{"compound": "Cr_S in free-standing monolayer 2H-MoS2", "method": "r²SCAN+rVV10", "remark": "a lower bound, as the guest's own compounds aren't counted; not checked against measurements", "E^f(q = 0) at the Mo-rich limit, Cr chemical potential set by bulk bcc Cr [eV]": 2.39, "E^f(q = 0) at the S-rich limit, Cr chemical potential set by bulk bcc Cr [eV]": 3.78}
{"compound": "amorphous Al2O3 with 7.2 OH/nm²", "system": "MoO2Cl2 adsorbed on a full inhibitor layer of methanethiol (bound by MeSH + OH* → CH3S* + H2O; 4.5 per nm²), simulation cell cross-section 1.11 nm²", "method": "r²SCAN+rVV10", "remark": "not checked against measurements; includes a rearrangement of the surface; one patch of a glass that a learned potential made; the slab has a lower form", "molecular adsorption energy (negative if bound) [eV]": -1.14}
{"compound": "gas-phase reaction Mo(MeCp)(CO)2(NO) + Si(OH)(NH2)3 → Mo(OSi(NH2)3)(CO)2(NO) + MeCpH", "system": "second reactant: a molecular model of a silanol on nitride; surface modeled: silicon nitride; MeCpH: 1-methylcyclopentadiene", "method": "r²SCAN-D4//ωB97X-D3(BJ)", "remark": "not checked against measurements; the new group bends back onto the metal, which a surface may not allow", "enthalpy change from reactants to products at 298 K [kJ/mol]": 69.9}
{"compound": "SiO2 in non-crystalline form", "system": "reaction Si-O + HBr → Si-Br + H-O of one molecule with one Si-O bond, a single 1.62 Å bond, picked for its low product energy, between the attacked Si (bound to 4 O) and the leaving O (bound to 2 Si, bond angle 143°)", "method": "r²SCAN+rVV10", "remark": "not checked against measurements; a learned potential made the glass", "initial-state energy (molecule next to the bond) referenced to the free gas and the bare glass [eV]": -0.34}
{"compound": "TiO2:Zr (rutile, 1 Zr_Ti in 8 f.u.)", "system": "(001) epilayer with 0% strain along both in-plane directions, space group C2/m, axes as in undistorted rutile, ordered a ≤ b", "method": "DFT-LDA", "remark": "the same calculation in PBEsol on the r2SCAN+rVV10 structure missed its lab check", "electronic contribution to the permittivity along a": 6.93, "ε∞ (E ∥ b)": 6.93, "ε∞ along c": 8.22}
{"compound": "NH3-aided reaction of Si(OH)3-NHSiH3 (SiN cluster model) with liquid water to break the Si-N bond", "system": "associative pathway, 3 additional explicit waters, etchant concentration 1 mol/L", "method": "ωB97M-V/C-PCM//B3LYP-D4", "remark": "this method missed its lab check", "Gibbs energy ΔG of the post-reactive complex relative to the reactants at infinite separation (25 °C) [kJ/mol]": -5.7}
{"compound": "surface dissociation step TiH(NH2)F* + * → TiH(NH2)* + F* on N/Ti-terminated TiN(100)", "method": "RPBE//rev-vdW-DF2", "remark": "this method puts whole depositions too far uphill", "surface reaction energy ΔE, each adsorbate in its own cell [eV]": 0.94}
{"compound": "pristine W(110)", "system": "MoO2Cl2 adsorbed on a full inhibitor layer of butanethiol (bound by BuSH → C4H9* + S* + ½ H2; 2.7 per nm²), less one molecule per cell,, simulation cell cross-section 1.48 nm²", "method": "r²SCAN+rVV10", "d(O_ads–W_surf), shortest [Å]": 2.05, "d(Mo_ads–W_surf), shortest [Å]": 2.58, "height of the precursor's Mo relative to the undisturbed layer's topmost non-H atom [Å]": -2.1, "net Bader charge of the adsorbed molecule [e]": -1.57}